Task: estimate the r2SCAN result for an In atom (bonded to 6 O at 2.11 to 2.40 Å) in amorphous indium gallium zinc oxide with an atomic ratio of In:Ga:Zn = 2:2:1 (no defects, quench #3) (remark: such values missed their lab check, which had only other elements; a learned potential made the glass).
Answer: ¹¹⁵In quadrupolar coupling constant C_Q -238 MHz and ηQ 0.23

Q: What does HSE06 on r2SCAN geometries give for an In atom (bonded to 6 O; 3.92 Å from the defect) at an O vacancy holding two H (charge +2; as one H on metal and a hydroxyl; the missing O was bonded to 2 Ga and 1 Zn; nearest metals Ga at 1.8 Å, Ga at 1.9 Å, Zn at 2.5 Å, Zn at 3.9 Å and Ga at 3.9 Å) in amorphous InGaZnO4 (remark: such values missed their lab check, which had only other elements; a learned potential made the glass)?
A: The ¹¹⁵In quadrupolar coupling constant C_Q is -275 MHz.

Q: What does LAK on r2SCAN geometries give for an In atom (bonded to 6 O; 2.84 Å from the defect) at interstitial H (charge +1; as a hydroxyl; nearest metals In at 2.6 Å, Ga at 2.6 Å, In at 2.7 Å, Ga at 2.8 Å and In at 2.8 Å) in amorphous In-Ga-Zn oxide (In:Ga:Zn = 2:1:1) (remark: such values missed their lab check, which had only other elements; a learned potential made the glass)?
A: The ¹¹⁵In quadrupolar coupling constant C_Q is 158 MHz.

Q: What does LAK on r2SCAN geometries give for an In atom (with a share of the trapped electrons; neighbours O at 2.05, 2.19, 2.28 and 2.57 Å; nearest metal Ga at 2.56 Å; 3.24 Å from the defect) at interstitial H (charge -1; as a hydroxyl; nearest metals In at 2.7 Å, In at 2.7 Å, In at 2.7 Å, Ga at 2.8 Å and In at 3.2 Å) in amorphous indium gallium oxide with an atomic In:Ga ratio of 3:1 (remark: such values missed their lab check, which had only other elements; a learned potential made the glass; metals trap two of the electrons, and in HSE06 such forms are almost never as stable as charge +1; includes a lasting rearrangement of the glass)?
A: The ¹¹⁵In quadrupolar coupling constant C_Q is -529 MHz and the ηQ is 0.21.

Task: estimate the LAK on r2SCAN geometries result for an In atom (bonded to 6 O; 2.68 Å from the defect) at interstitial H (charge -1; as H on metal; nearest metals Zn at 1.6 Å, Zn at 1.7 Å, In at 2.7 Å, Zn at 2.7 Å and In at 2.8 Å) in amorphous indium zinc oxide with an atomic In:Zn ratio of 1:3 (remark: such values missed their lab check, which had only other elements; a learned potential made the glass; usually not the lowest form at this charge).
Answer: ¹¹⁵In quadrupolar coupling constant C_Q 208 MHz

Task: estimate the HSE06 on r2SCAN geometries result for an In atom (bonded to 6 O; 2.54 Å from the defect) at interstitial H (charge +1; as a hydroxyl; nearest metals Ga at 2.5 Å, In at 2.5 Å, In at 2.6 Å, Ga at 2.7 Å and In at 2.8 Å) in amorphous indium gallium zinc oxide with an atomic ratio of In:Ga:Zn = 4:2:3 (remark: such values missed their lab check, which had only other elements; a learned potential made the glass).
Answer: ¹¹⁵In quadrupolar coupling constant C_Q -135 MHz

Q: What does LAK on r2SCAN geometries give for an In atom (neighbours O at 2.01, 2.11, 2.11, 2.14 and 2.24 Å; nearest metal Zn at 3.17 Å; 2.41 Å from the defect) at interstitial H (charge +1; as a hydroxyl; nearest metals In at 2.4 Å, Ga at 2.5 Å, Ga at 2.6 Å, Ga at 2.8 Å and Ga at 3.0 Å) in amorphous indium gallium zinc oxide with an atomic ratio of In:Ga:Zn = 1:4:1 (remark: such values missed their lab check, which had only other elements; a learned potential made the glass)?
A: The ¹¹⁵In quadrupolar coupling constant C_Q is -129 MHz and the ηQ is 0.15.

Q: What does LAK on r2SCAN geometries give for an In atom (bonded to 5 O; 3.08 Å from the defect) (the higher in coupling of 2 such) at an O vacancy holding one H (charge -1; as H on metal; the missing O was bonded to 1 In, 2 Ga and 1 Zn; nearest metals Ga at 1.3 Å, In at 1.7 Å, Zn at 2.7 Å, Ga at 3.1 Å and Zn at 3.3 Å) in amorphous indium gallium zinc oxide with an atomic ratio of In:Ga:Zn = 2:1:3 (remark: such values missed their lab check, which had only other elements; a learned potential made the glass; metals trap two of the electrons, and in HSE06 such forms are almost never as stable as charge +1)?
A: The ¹¹⁵In quadrupolar coupling constant C_Q is 182 MHz.

Task: estimate the r2SCAN result for an In atom (bonded to 5 O; 3.06 Å from the defect) at interstitial H (charge -1; as H on metal; nearest metals Zn at 1.6 Å, Zn at 1.7 Å, Ga at 2.3 Å, Zn at 2.8 Å and In at 3.1 Å) in amorphous indium gallium zinc oxide with an atomic ratio of In:Ga:Zn = 1:3:6 (remark: such values missed their lab check, which had only other elements; a learned potential made the glass; usually not the lowest form at this charge).
Answer: ¹¹⁵In quadrupolar coupling constant C_Q -144 MHz and ηQ 0.69

Task: estimate the LAK on r2SCAN geometries result for an In atom (bonded to 5 O; to 6 O without the defect; 3.68 Å from the defect) at interstitial H (charge -1; as a hydroxyl; nearest metals Zn at 2.3 Å, Zn at 2.5 Å, In at 2.6 Å, In at 2.6 Å and In at 2.9 Å) in amorphous In-Ga-Zn oxide (In:Ga:Zn = 3:1:2) (remark: such values missed their lab check, which had only other elements; a learned potential made the glass; it may ionize in a larger cell; metals trap two of the electrons, and in HSE06 such forms are almost never as stable as charge +1).
Answer: ¹¹⁵In quadrupolar coupling constant C_Q 192 MHz

Task: estimate the r2SCAN result for an In atom (with a share of the trapped electrons; neighbours O at 2.11, 2.16, 2.16, 2.25 and 2.27 Å; nearest metal In at 2.82 Å; 3.74 Å from the defect) at an O vacancy holding one H (charge -1; as H on metal; the missing O was bonded to 1 In and 3 Zn; nearest metals Zn at 1.8 Å, Zn at 2.1 Å, In at 2.2 Å, Zn at 2.4 Å and Zn at 3.3 Å) in amorphous indium zinc oxide with an atomic In:Zn ratio of 1:1 (remark: such values missed their lab check, which had only other elements; a learned potential made the glass; it may ionize in a larger cell; metals trap two of the electrons, and in HSE06 such forms are almost never as stable as charge +1).
Answer: ¹¹⁵In quadrupolar coupling constant C_Q 186 MHz and ηQ 0.52

Q: What does LAK on r2SCAN geometries give for an In atom (neighbours O at 2.01, 2.04, 2.09 and 2.10 Å; nearest metal In at 3.16 Å; 2.5 Å from the defect) at interstitial H (charge +1; as a hydroxyl; nearest metals In at 2.5 Å, In at 2.7 Å, In at 2.8 Å, In at 2.8 Å and In at 2.9 Å) in amorphous In-Zn oxide (In:Zn = 5:1) (remark: such values missed their lab check, which had only other elements; a learned potential made the glass)?
A: The ¹¹⁵In quadrupolar coupling constant C_Q is -211 MHz and the ηQ is 0.35.